Computed values

formula, case, functional, remark, result
reaction Ir(MeCp)(cod)* → Ir(cod)* + (MeCp)* on Ir(211) precovered with 7.7 O per nm², "1.82 nm² cell, cod: 1,5-cyclooctadiene", rev-vdW-DF2, this method missed its lab check on clean surfaces' barriers, TS energy vs. gas-phase reactant -2.08 eV
reaction Si2Cl6* → 2 SiCl3* on Si-terminated PtSi(011) (axes b < a < c) precovered with 3.8 PF3 per nm², surface cell area 1.58 nm², RPBE//rev-vdW-DF2, "the layer has a lower arrangement that the search missed; the surface itself rearranges; only an estimate, as no saddle converged", TS energy vs. gas-phase reactant 3.33 eV
the reaction MoOCl4* → MoCl4* + O* on Mo(321) precovered with 7.2 Cl per nm², 1.11 nm² cell, RPBE//rev-vdW-DF2, "the layer rearranges into a higher form than its reference, and a lower one may exist; any barrier to entering the layer is left out; further bonds break past the saddle", TS energy vs. gas-phase reactant 0.89 eV
reaction N2H4* → 2 NH2* on Ru(0001) precovered with 1.3 dmbd per nm², "1.59 nm² cell, dmbd: 2,3-dimethylbutadiene", r2SCAN+rVV10//rev-vdW-DF2, the same calculation in rev-vdW-DF2 missed its lab check on clean surfaces' barriers; any barrier to entering the layer is left out, TS energy vs. gas-phase reactant -1.15 eV
reaction Ti(N(CH3)2)2Cl2* → Ti(N(CH3)2)2Cl* + Cl* on Al-terminated γ-TiAl(110) precovered with 5.8 C2H5 per nm², surface cell area 1.37 nm², RPBE//rev-vdW-DF2, "the barrier may be too high, as the path starts above the reactants' lowest state; the surface itself rearranges; may include the slab's own magnetism; the program warned about an electronic state; the layer rearranges into a higher form than its reference, and a lower one may exist; may include a further rebuilding of the surface", TS energy vs. gas-phase reactant 2.63 eV
reaction Cu(hfac)(cod)* → Cu(hfac)* + cod* on Al-terminated θ-CuAl2(001) precovered with 3.8 C2H5 per nm², "1.83 nm² cell, cod: 1,5-cyclooctadiene, hfac: hexafluoroacetylacetonate", r2SCAN+rVV10//rev-vdW-DF2, "the same calculation in rev-vdW-DF2 missed its lab check on clean surfaces' barriers; the surface itself rearranges; the layer rearranges into a higher form than its reference, and a lower one may exist; further bonds break past the saddle", TS energy vs. gas-phase reactant -2.17 eV
reaction RhCp(CO)2* → Rh(cyclo[CCHCHCHCH])(CO)2* + H* on Rh(211) precovered with 1.7 (Cp) per nm², surface cell area 1.78 nm², optB88-vdW//rev-vdW-DF2, "the same calculation in rev-vdW-DF2 missed its lab check on clean surfaces' barriers; the layer rearranges into a higher form than its reference, and a lower one may exist; the search may have missed a lower arrangement of the layer; the barrier may be too low, as DFT didn't follow the whole path; DFT didn't follow the whole path; the saddle is mainly another motion than the bond's breaking", TS energy vs. gas-phase reactant -3.31 eV
reaction Si2Cl6* → 2 SiCl3* on Ni-terminated δ-Ni2Si(100) (axes b < a < c) precovered with 3.8 Cl per nm², surface cell area 1.05 nm², rev-vdW-DF2, "this method missed its lab check on clean surfaces' barriers; the barrier may be too high, as the path starts above the reactants' lowest state; the surface itself rearranges; the layer rearranges into a higher form than its reference, and a lower one may exist; any barrier to entering the layer is left out; only an estimate, as no saddle converged", TS energy vs. gas-phase reactant -0.73 eV
reaction TiCpCl3* → Ti(cyclo[CCHCHCHCH])Cl3* + H* on Si-terminated C54-TiSi2(111) precovered with 17.6 Ti per nm², surface cell area 1.36 nm², optB88-vdW//rev-vdW-DF2, "the same calculation in rev-vdW-DF2 missed its lab check on clean surfaces' barriers; only an estimate, as no saddle converged; further bonds break past the saddle", TS energy vs. gas-phase reactant -4.08 eV
dissociation of adsorbed SiHCl3 into SiCl3* and H* on Si-terminated CoSi2(111) bearing 3.4 acetylacetonate per nm², "1.49 nm² cell, acac: acetylacetonate", rev-vdW-DF2, "this method missed its lab check on clean surfaces' barriers; the layer has a lower arrangement that the search missed; counts from the reactant's rearranged layer; the barrier may be too low, as DFT didn't follow the whole path; a lower path may have been missed", TS energy vs. gas-phase reactant 1.82 eV
H loss from adsorbed Co(CH2CHCH2)(CO)3 to give Co(CH2CHCH)(CO)3* and H* on the Co/Si termination of CoSi(100) after preadsorption of 2.6 N(CH3)2/nm², surface cell area 1.56 nm², RPBE//rev-vdW-DF2, -, "TS energy vs. gas-phase reactant 1.00 eV; ΔΔE_TS (covered − clean, each vs. gas phase) 0.89 eV"
reaction NiCp(NO)* → Ni(Cp)* + NO* on Al/Ni-terminated NiAl(110) precovered with 22.4 Ni per nm², surface cell area 0.94 nm², r2SCAN+rVV10//rev-vdW-DF2, "the same calculation in rev-vdW-DF2 missed its lab check on clean surfaces' barriers; the surface itself rearranges; may include the slab's own magnetism; the layer rearranges into a higher form than its reference, and a lower one may exist", TS energy vs. gas-phase reactant -3.40 eV
the reaction MoF5* → MoF4* + F* on Si-terminated Mo3Si(110) precovered with 7.4 Cl per nm², 1.35 nm² cell, RPBE//rev-vdW-DF2, "the saddle has no imaginary mode on a rigid slab; the layer rearranges into a higher form than its reference, and a lower one may exist; any barrier to entering the layer is left out", TS energy vs. gas-phase reactant 1.62 eV
formation of AlI2* and I* from AlI3* on the Al/Sc-terminated Al3Sc(111) slab with Al preadsorbed at an areal density of 16.4 nm⁻², surface cell area 1.16 nm², RPBE//rev-vdW-DF2, the surface itself rearranges; counts from the reactant's rearranged layer, "TS energy vs. gas-phase reactant -1.29 eV; ΔΔE_TS (covered − clean, each vs. gas phase) -0.16 eV"
decomposition of SiH4* to SiH3* + H* over silicon-terminated tetragonal WSi2(112) with preadsorbed tungsten (18.5 atoms/nm²), surface cell area 1.24 nm², RPBE//rev-vdW-DF2, "the surface itself rearranges; the layer rearranges into a higher form than its reference, and a lower one may exist; the layer is metastable; only an estimate, as no saddle converged", TS energy vs. gas-phase reactant -1.80 eV
reaction Ni(EtCp)2* → Ni(cyclo[C(CHCH3)CHCHCHCH])(EtCp)* + H* on Ni/Si-terminated NiSi(111) precovered with 5.2 Cl per nm², surface cell area 1.54 nm², r2SCAN+rVV10//rev-vdW-DF2, "the same calculation in rev-vdW-DF2 missed its lab check on clean surfaces' barriers; the layer rearranges into a higher form than its reference, and a lower one may exist; the search may have missed a lower arrangement of the layer; any barrier to entering the layer is left out", TS energy vs. gas-phase reactant -0.31 eV
"SiH2I2(ads) → SiH2I(ads) + I(ads) on Si-terminated TaSi2(10-12), N(CH3)2-precovered at 3.9 nm⁻²", surface cell area 1.53 nm², rev-vdW-DF2, "this method missed its lab check on clean surfaces' barriers; the layer rearranges into a higher form than its reference, and a lower one may exist; any barrier to entering the layer is left out; only an estimate, as no saddle converged", TS energy vs. gas-phase reactant 0.39 eV
reaction HCl* → Cl* + H* on Si-terminated MnP-type RhSi(011) (axes b < a < c) precovered with 15.2 F per nm², surface cell area 1.58 nm², optB88-vdW//rev-vdW-DF2, "the same calculation in rev-vdW-DF2 missed its lab check on clean surfaces' barriers; the layer has a lower arrangement that the search missed; the surface itself rearranges; the layer rearranges into a lower form than its reference; may include a further rebuilding of the surface; the layer is metastable; only an estimate, as no saddle converged; a reactant or product has no intact minimum", "TS energy vs. gas-phase reactant 0.13 eV; ΔΔE_TS (covered − clean, each vs. gas phase) 0.38 eV"
elementary step AlCl* → Al* + Cl* on the mixed Al/Rh-terminated RhAl(110) surface bearing 7.9 pre-adsorbed P per nm², surface cell area 1.01 nm², optB88-vdW//rev-vdW-DF2, "the same calculation in rev-vdW-DF2 missed its lab check on clean surfaces' barriers; the layer has a lower arrangement that the search missed; the barrier may be too high, as the path starts above the reactants' lowest state; the surface itself rearranges; counts from the reactant's rearranged layer; the top may be too high, as its layer is in a higher form than the reactant's; the search may have missed a lower arrangement of the layer", "TS energy vs. gas-phase reactant -0.17 eV; ΔΔE_TS (covered − clean, each vs. gas phase) 1.83 eV"
H transfer to the surface (SiHCl3* → SiCl3* + H*) on the Si-terminated NbSi2(10-12) slab with a preadsorbed I layer of 5.2 atoms nm⁻², surface cell area 1.53 nm², RPBE//rev-vdW-DF2, -, TS energy vs. gas-phase reactant 1.67 eV